- amorphous InGaO_x (In/Ga = 1/5), Ga atom (bonded to 4 O; 2.82 Å from the defect) at interstitial H (charge -1; as a hydroxyl; nearest metals Ga at 2.5 Å, Ga at 2.6 Å, Ga at 2.8 Å, Ga at 3.0 Å and Ga at 3.2 Å): DFT (r2SCAN) (remark: not checked against measurements; a learned potential made the glass; metals trap two of the electrons, and in HSE06 such forms are almost never as stable as charge +1; includes a lasting rearrangement of the glass; without the cell's charged background, about 0.2 eV higher per unit of positive charge; with the core hole its sign may differ) Ga 1s binding energy shift without final-state effects, relative to the Ga average in the defect-free film 0.26 eV, initial-state Ga 1s core-level shift (CLS) from the same atom's binding energy in the pristine structure -0.02 eV